DFT results

According to r2SCAN, a (0001)-oriented surface of GdRh₃B₂ (P6/mmm) (outermost layer a half layer of Rh, subsurface GdB₂) has a surface energy of 2.10 J/m². At the r2SCAN level, a (111)-oriented surface of BaCaGaF₇ (P2/c) (outermost layer 4 F, subsurface 3 F) shows a surface energy of 0.46 J/m². At the r2SCAN level, a (010)-oriented surface of SrAl₂SiO₃N₂ (P2₁2₁2₁) (outermost layer Sr, subsurface N (out of AlN), Al (out of AlN) and O) shows a surface energy of 2.23 J/m². According to r2SCAN, a (101̄1)-oriented surface of Co₂Ni₇ (P3̄1m) (outermost layer a half layer of Ni, subsurface CoNi₂) has a surface energy of 2.65 J/m². According to r2SCAN, a (201)-oriented surface of Ba₇Ir₆O₁₉ (C2/m) (outermost layer BaO, subsurface Ir) has a surface energy of 0.98 J/m². At the r2SCAN+U level, a (010)-oriented surface of Ni(BF₄)F (C2/c) (outermost layer 2 F, subsurface B) shows a surface energy of 0.44 J/m². At the r2SCAN level, a (010)-oriented surface of LaRu₂B₂ (Fddd) (outermost layer B, subsurface LaRu₂) shows a surface energy of 2.01 J/m². According to r2SCAN+U, the (110) surface of MnV2O4 (I41/a) (ending in half a plane of Mn over 2 O) has a surface energy of 1.45 J/m². At the r2SCAN+rVV10 level, the (10-1) surface of HfSe3 (P21/m) (ending in Se over 2 Se) shows a surface energy of 0.34 J/m². At the r2SCAN+rVV10 level, a (001)-oriented surface of BiAlS₃ (P2₁/c) (outermost layer Bi, subsurface S and S) shows a surface energy of 0.39 J/m². According to r2SCAN, the (010) surface of K2Cu3(SeO3)4 (P-1) (ending in K over O) has a surface energy of 0.20 J/m². At the r2SCAN+rVV10 level, a (001)-oriented surface of Be(H₂PO₂)₂ (P4₁2₁2) (outermost layer H, subsurface P) shows a surface energy of 0.17 J/m². According to r2SCAN, a (0001)-oriented surface of Sr₅Al₉ (R3̄m) (outermost layer a half layer of Sr, subsurface Al) has a surface energy of 0.62 J/m². According to r2SCAN, a (101̄4)-oriented surface of LaZnSn (P6₃/mmc) (outermost layer Zn, subsurface Sn, Sn, Zn and 4 La) has a surface energy of 0.92 J/m². At the r2SCAN level, a (011)-oriented surface of NbFe₆Al₅ (Immm) (outermost layer a half layer of Al, subsurface Fe, Al, Fe and Al) shows a surface energy of 2.14 J/m². At the r2SCAN+rVV10 level, the (10-10) surface of Pr3TiSb5 (P63/mcm) (ending in Pr over Sb) shows a surface energy of 0.74 J/m². According to r2SCAN, a (110)-oriented surface of tolovkite (IrSbS) (outermost layer S, subsurface Ir) has a surface energy of 1.56 J/m². At the r2SCAN+U level, a (112)-oriented surface of Ba₃V₂O₇ (I4/mmm) (outermost layer BaO, subsurface 2 O) shows a surface energy of 0.85 J/m². At the r2SCAN level, the (100) surface of RhAsS (Pca21) (ending in AsS over 2 Rh) shows a surface energy of 1.25 J/m². According to r2SCAN, a (011̄5)-oriented surface of delafossite AgAlO₂ (R3̄m) (outermost layer a half layer of Ag, subsurface O) has a surface energy of 1.36 J/m². According to r2SCAN+rVV10, a (101)-oriented surface of Sr₂As (I4/mmm) (outermost layer a half layer of Sr, subsurface Sr and As) has a surface energy of 0.52 J/m². At the r2SCAN level, the (103) surface of V7O13 (P-1) (ending in half a plane of O over half a plane of O and O) shows a surface energy of 0.77 J/m². At the r2SCAN level, a (101)-oriented surface of face-centered tetragonal In (outermost layer In, subsurface In) shows a surface energy of 0.35 J/m². Experiment gives In (I4/mmm) a mean surface energy of 0.674 J/m² (high temperature, near melting point). According to r2SCAN, a (0001)-oriented surface of rosiaite-type SrSb₂O₆ (outermost layer a half layer of Sr, subsurface 3 O) has a surface energy of 0.92 J/m². According to r2SCAN+rVV10, a (101̄7)-oriented surface of Ba₄CaS₅ (R3̄m) (outermost layer a half layer of S, subsurface Ba, S, Ba, S and Ca) has a surface energy of 0.62 J/m². According to r2SCAN, the (111) surface of Sr13Rh2 (P-1) (ending in Sr over Sr, Sr, Sr, Sr, Sr and Rh) has a surface energy of 0.36 J/m². At the r2SCAN level, a (110)-oriented surface of LiO₃ (Imm2) (outermost layer O, subsurface LiO) shows a surface energy of 0.20 J/m². At the r2SCAN level, a (201̄)-oriented surface of YVOSe₂ (C2/m) (outermost layer a half layer of V, subsurface Se) shows a surface energy of 0.61 J/m². At the r2SCAN+rVV10 level, a (0001)-oriented surface of 1T-TiS₂ (outermost layer S, subsurface Ti) shows a surface energy of 0.18 J/m². According to r2SCAN, a (001)-oriented surface of m-Nb₁₂O₂₉ (outermost layer 2 O, subsurface O, 2 O and 3 Nb) has a surface energy of 0.58 J/m². According to r2SCAN, the (102) surface of CdSiN2 (I-42d) (ending in N over Cd2Si2N2) has a surface energy of 2.03 J/m². According to r2SCAN, the (111) surface of Sc3SnB (Pm-3m) (ending in half a plane of B over Sc3Sn) has a surface energy of 1.92 J/m².